Calculated properties

crystal, symmetry, method, calculated lowest direct band-gap energy E_dir [eV]
NaLiNb2O6, R3, DFT (PBE), 3.267